SnGeSe2 (010) surface in Pmc2_1, No. 26; r²SCAN+rVV10; surface energy σ: 0.37 J/m²
V2W in P-3m1, (12-31) surface; r2SCAN meta-GGA; surface energy σ: 3.27 J/m²